According to GGA-PBEsol, RuO2 (ruthenium oxide) in P42/mnm has a D(E) averaged from about 0.2 eV below to about 0.2 eV above EF of 0.561 states/eV per atom.
At the GGA-PBE level, C1 Hf3 N3 Zr1 in R3m shows a D(E) averaged from about 0.2 eV below to about 0.2 eV above EF of 0.286 states/eV per atom.
According to GGA-PBE, the NiAs-type SnCu(10-10) surface (t_film = 10.9 Å) (remark: doubtful) has a D(E) averaged from about 0.2 eV below to about 0.2 eV above EF of 0.454 states/eV per atom.
According to PBE+D3, a (0001) slab of Ag (elemental silver) in R-3m (t_film = 14.0 Å) has a D(E) averaged from about 0.2 eV below to about 0.2 eV above EF of 0.297 states/eV per atom.
According to GGA-PBEsol, the (001) surface of TiMoSi4 in P2/c (8.9 Å film) has a D(E) averaged from about 0.2 eV below to about 0.2 eV above EF of 0.580 states/eV per atom.
According to RPBE, a (111) slab of Ir2P (diiridium phosphide) in Fm-3m (t_film = 9.7 Å) has a D(E) averaged from about 0.2 eV below to about 0.2 eV above EF of 0.357 states/eV per atom.
At the GGA-PBE level, C2 Hf5 N3 in I4/mmm shows a D(E) averaged from about 0.2 eV below to about 0.2 eV above EF of 0.230 states/eV per atom.
At the vdW-DF-cx level, the (100) surface of Sr4PdPb in Pmn21 (10.7 Å film) shows a D(E) averaged from about 0.2 eV below to about 0.2 eV above EF of 0.608 states/eV per atom.
According to r²SCAN, a (0001)-oriented slab of Ir1 Mn3 (~8 Å thick, outermost Mn replaced by Al) has a D(E) averaged from about 0.2 eV below to about 0.2 eV above EF of 0.849 states/eV per atom.
At the GGA-PBE level, the (11-20) surface of Ti2C in R-3m (6.2 Å film) shows a D(E) averaged from about 0.2 eV below to about 0.2 eV above EF of 1.254 states/eV per atom.
According to GGA-PBE, the (100) surface of NiCuAl in Imm2 (4.1 Å film) has a D(E) averaged from about 0.2 eV below to about 0.2 eV above EF of 0.861 states/eV per atom.
According to GGA-PBEsol, the Ge1 Ni1 Ti1 V1(100) surface in Pmn21 (t_film = 6.3 Å) has a D(E) averaged from about 0.2 eV below to about 0.2 eV above EF of 1.117 states/eV per atom, a spin polarization near EF of 17.57 % and a maximum local spin moment of 1.508 μ_B.